Cu2Zn2MnZr (space group Imm2, No. 44) by HSEsol -> magnetization M 0.51 μB per atom
Al2Ta3Zr3C4 (space group P3m1, No. 156), neutral antisite aluminum on the tantalum sublattice (site 2 of 3), 36-atom supercell by DFT-PBEsol -> density of electronic states g(E) within roughly 0.4 eV on either side of the Fermi level 0.327 states/eV per atom
PtRh2Ir (space group R-3m, No. 166) by hybrid DFT (HSE06) -> calculated electronic band gap 0.00 eV
Ga2TiZr2 (space group P4/mbm, No. 127), (101) facet, 5.0 Å slab by hybrid DFT (HSE06) -> density of electronic states g(E) within roughly 0.2 eV on either side of the Fermi level 0.445 states/eV per atom, spin polarisation near the Fermi level 15.30 %, max. atomic spin moment m_s 0.987 μB
NbTa2ZrN4 (space group P-6m2, No. 187) by hybrid DFT (HSE06) -> calculated electronic band gap 0.00 eV
Hf2CSe (space group P63/mmc, No. 194), neutral hafnium vacancy, 32-atom supercell by WC -> density of electronic states g(E) within roughly 0.4 eV on either side of the Fermi level 0.231 states/eV per atom
U2PdS4 (space group Fdd2) by DFT (r2SCAN) (remark: doubtful: the cell isn't fully relaxed) -> max. atomic spin moment m_s 2.126 μB
La3CoAl3Si2 (space group P-62m), (10-10) surface, 6.1 Å film by DFT (r2SCAN) -> calculated electronic band gap 0.00 eV
Zr2Hf5N7 (space group I4/mmm, No. 139), carbon atom occupying a nitrogen lattice site (site 2 of 4), x_C = 14.3% by DFT-PBEsol -> density of electronic states g(E) within roughly 0.4 eV on either side of the Fermi level 0.280 states/eV per atom
D023 Ag3Mg, (100) facet, 4.1 Å slab by r2SCAN+rVV10 (remark: doubtful) -> density of electronic states g(E) within roughly 0.2 eV on either side of the Fermi level 0.442 states/eV per atom
Ru5Si3 (space group Pbam), Fe substituting for Ru (next to 7 Ru and 6 Si), 1 in 20 by AM05 (remark: doubtful: the result may owe much to the strain of another method's geometry) -> density of electronic states g(E) within roughly 0.4 eV on either side of the Fermi level 0.744 states/eV per atom
Ge2Si3C5 (space group Imm2), neutral C-on-Ge antisite (next to 2 C), 50-atom cell by hybrid DFT (HSE06) -> density of electronic states g(E) within roughly 0.4 eV on either side of the Fermi level 0.056 states/eV per atom
Sr2CaIr (space group Pnma), Fe substituting for Ir, 1 in 8 by DFT (r2SCAN) -> energy of substitution 2.42 eV
Sr3SeTe2 (space group Immm, No. 71), (100) facet, 9.1 Å slab by hybrid DFT (HSE06) -> ionisation energy 4.75 eV
In6Co (space group P4/mmm, No. 123), zinc atom occupying an indium lattice site (site 1 of 3), 1-in-24 replacement by hybrid DFT (HSE06) -> density of electronic states g(E) within roughly 0.4 eV on either side of the Fermi level 0.474 states/eV per atom
CoV10 (space group C2/m, No. 12), (100) facet, 10.4 Å slab by SevenNet-l3i5 (machine-learned potential) -> specific surface energy 2.95 J m-2
Bi2AuCa (space group I4/mmm, No. 139), (100) facet, 11.7 Å slab by hybrid DFT (HSE06) -> density of electronic states g(E) within roughly 0.2 eV on either side of the Fermi level 0.386 states/eV per atom
Ti2PtAl3 (space group P63/mmc) by DFT-PBEsol -> E_form -0.68 eV atom⁻¹
CuCsF3 (space group I4/mcm, No. 140), neutral fluorine vacancy (6-fold site), 30-site supercell, all Δμ = 0 relative to the elemental phases by DFT (LDA) (remark: doubtful: it includes the strain energy of another functional's geometry) -> formation energy 3.22 eV
TiTe (space group Pnma), (100) surface, 10.1 Å film by DFT-PBEsol -> WF 4.56 eV
TaNb2Mo7W (space group Cm) by r2SCAN+rVV10 -> density of electronic states g(E) within roughly 0.4 eV on either side of the Fermi level 0.490 states/eV per atom
Ga2In4SbP5 (space group C2, No. 5) by DFT (r2SCAN) -> ρ 4.808 g/cm³, mean NN distance 2.499 Å, a 8.264 Å, cell parameter along the b axis 35.32 Å, unit-cell edge length c 5.851 Å, conventional unit cell angle β 134.9 °
Ga2CdSiO6 (space group P-3m1, No. 164), neutral antisite silicon on the gallium sublattice, 40-atom supercell by DFT (r2SCAN) -> mean outward displacement of first-shell atoms from the defect site -0.190 Å, maximum change in position of a host atom 0.243 Å
SnNiRh2 (space group Fm-3m, No. 225), (110) facet, 6.5 Å slab by HSE12 (remark: doubtful) -> WF 4.36 eV
IrBa2O4 (space group I4/mmm, No. 139) by r2SCAN+D3(BJ)-ATM -> density of electronic states g(E) within roughly 0.4 eV on either side of the Fermi level 0.446 states/eV per atom
Fe6Co (space group R-3m) by MEAM (force field) (remark: without LO-TO splitting) -> highest Γ-point phonon frequency 289 1/cm
Zr2Hf3Se6Te4 (space group P3m1, No. 156), neutral antisite selenium on the tellurium sublattice (site 1 of 4), 45-atom supercell by rVV10 -> density of electronic states g(E) within roughly 0.4 eV on either side of the Fermi level 0.252 states/eV per atom
MgSb2P2O10 (space group P1, No. 1), carbon atom occupying a phosphorus lattice site (site 1 of 2), 1-in-6 replacement by N12-SX -> calculated max. energy gap near E_F 1.696 eV, calculated occupied-unoccupied gap 1.188 eV, net μ_spin per cell 1 μB, max. atomic spin moment m_s 0.417 μB
NbNi2 (space group Fd-3m), Hf substituting for Nb, 1 in 8 by OFR2 -> density of electronic states g(E) within roughly 0.4 eV on either side of the Fermi level 1.156 states/eV per atom, spin polarisation near the Fermi level 4.77 %, max. atomic spin moment m_s 0.519 μB
TaWSe4 (space group Pmma), neutral W-on-Se antisite (next to 2 Ta and 1 W), 24-atom cell, from the pure elements by OFR2 (remark: doubtful: it includes the strain energy of another functional's geometry) -> formation energy 4.53 eV
Ti6ZrGe4 (space group R-3m, No. 166), (0001) facet, 21.1 Å slab by HSE12s -> WF 4.63 eV
ordered GaP0.375As0.625 (space group R3m, No. 160), neutral phosphorus vacancy (site 2 of 3), 48-site supercell, all Δμ = 0 relative to the elemental phases by hybrid DFT (HSE06) (remark: doubtful: it includes the strain energy of another functional's geometry) -> formation energy 3.82 eV